| Crystal | Symmetry | Theory | ρ [g/cm^3] | Formation energy with respect to competing phases [meV atom⁻¹] | Cohesive energy [eV/atom] |
|---|---|---|---|---|---|
| Th3O4S2 | P4/nmm | r2SCAN+rVV10 | 9.15 | 1 | 7.76 |